First-principles data

amorphous HfO2, one Ar atom, at one cell's lowest site, centred 1.68 Å from the nearest atom of the undisturbed glass, closest contact Ar to O 2.62 Å, at rest
functional: r2SCAN+rVV10
remark: a learned potential made the glass; bonds of the glass change
Bader charge of Ar: -0.03 e
largest displacement of an atom of the glass: 1.30 Å
strain energy of the glass: 0.80 eV
strain energy that stays once the gas is removed: 0.56 eV

Al₂O₃ with an amorphous structure, one Ar atom, static geometry at the minimum-energy site of one simulation cell, centre 2.37 Å from the closest atom of the guest-free glass, closest contact Ar···Al = 2.71 Å
functional: r2SCAN+rVV10
remark: a learned potential made the glass
Bader charge of Ar: -0.05 e
largest displacement of an atom of the glass: 0.35 Å
strain energy of the glass: 0.25 eV